Simulation summary

When GeO3Ti (I4/m) is calculated with r²SCAN, the mean atomic volume is 14.0 Å^3/atom.
When Sb2O3 (P63mc) (at 4 GPa) is calculated with MS-B86bl, the CBM effective mass is 0.38 m₀.
We ran GGA-PBEsol on Al23V4 (P63/mmc) and found that its lowest zone-center optical phonon frequency (negative if imaginary) is 69.80 cm-1.
We ran G0W0+BSE on Ge2H7NS (Cc) and found that its binding energy of the lowest zero-momentum exciton is 0.624 eV, its E_opt (first bright exciton) is 4.544 eV and its n at 589 nm including e–h interaction is 1.953.
When AsClSe (P21/m) is calculated with vdW-DF2, the bulk modulus K is 22 GPa.
We ran PET-MAD-S 1.6 (machine-learned potential) on CdTi2Mo (P4/mmm) and found that its lowest zone-center optical phonon frequency (negative if imaginary) is 124.6 cm-1.
When IrNb2O8Ru (Imm2) (+1.5% biaxial strain in (001), no Poisson relaxation) is calculated with PBEsol+DMFT, the calculated band-gap energy is 0.43 eV.
We ran HSE06 on Al3Np (Pm-3m) (remark: not the ground state; doubtful) and found that its lowest zone-center optical phonon frequency (negative if imaginary) is 177.9 cm-1.
When C6Si3Ti2V (P3m1) is calculated with OFR2, the calculated band-gap energy is 0.00 eV.
When Pd8AuGe2 (C2/m) is calculated with GGA-PBEsol, the mean atomic volume is 14.9 Å^3/atom.
When KScSeTe (R3m) is calculated with MN12-SX, the calculated band-gap energy is 1.88 eV.
We ran HSE06 on Cs2I3Tl (Immm) and found that its calculated band-gap energy is 4.23 eV.
We ran MACE-MPA-0 (machine-learned potential) on Co4Ga2MgNb (P4/mmm) (remark: without LO-TO splitting) and found that its top zone-centre optical mode is 312 cm-1.
We ran HSE06 on HgMg6S2Te8Zn3 (Cm) and found that its shortest bond length from Mg to its first coordination sphere is 2.434 Å and its longest Mg–neighbour distance in the first coordination sphere is 2.788 Å.
When TiNbW2Ru4Co8 (I4mm) is calculated with r²SCAN, the E_f is 0.01 eV atom⁻¹.
We ran r2SCAN+D3(BJ) on BiO12Sb7 (P1) (remark: doubtful: it relaxed to a cell whose proportions differ from the given one's by over 8%) and found that its calculated band-gap energy is 2.66 eV.